N12 predicts that ordered Ba₀.₅Sr₀.₅Ge (Pmc2₁, orthorhombic) has a density of states N(E) averaged over approximately EF ± 0.4 eV of 0.529 states/eV per atom.